Computed values

compound & space group & system & functional & result \\
\hline
Ca(OH)$_{2}$·H$_{2}$O & Pmc2$_{1}$, no. 26 & - & r2SCAN+rVV10 & mass per unit volume 2.35 g cm⁻³; decomposition energy ΔE$_{d}$ (compound minus competing phases) 6 meV per atom; E$_{coh}$ 4.19 eV per atom \\
TlAgB$_{2}$Se$_{4}$ & P2/m, no. 10 & - & r2SCAN+rVV10 & mass per unit volume 5.98 g cm⁻³; decomposition energy ΔE$_{d}$ (compound minus competing phases) 107 meV per atom; E$_{coh}$ 3.77 eV per atom \\
TlIBr & I4/mmm, no. 139 & - & r2SCAN+rVV10 & mass per unit volume 5.96 g cm⁻³; E$_{coh}$ 2.39 eV per atom \\
CrPt$_{3}$Zn$_{2}$ & P4/mmm, no. 123 & - & PBE & mass per unit volume 14.65 g cm⁻³; decomposition energy ΔE$_{d}$ (compound minus competing phases) 16 meV per atom; E$_{coh}$ 4.29 eV per atom; DOS at the Fermi level 0.43 per eV per atom \\
Lu$_{3}$Ni$_{2}$CuGa$_{3}$ & P$\bar{6}$2m, no. 189 & non-spin-polarized & r2SCAN & mass per unit volume 9.99 g cm⁻³; E$_{coh}$ 4.46 eV per atom; DOS at the Fermi level 0.62 per eV per atom \\
NaCr5S8 & P2/m & - & r2SCAN & mass per unit volume 3.47 g cm⁻³; E$_{coh}$ 4.11 eV per atom \\
SrAlSn & P63/mmc & - & r2SCAN & mass per unit volume 4.48 g cm⁻³; E$_{coh}$ 3.41 eV per atom; DOS at the Fermi level 0.164 per eV per atom \\
LiLa$_{2}$FeO$_{6}$ & R$\bar{3}$, no. 148 & - & r2SCAN+U & mass per unit volume 6.43 g cm⁻³; decomposition energy ΔE$_{d}$ (compound minus competing phases) -30 meV per atom \\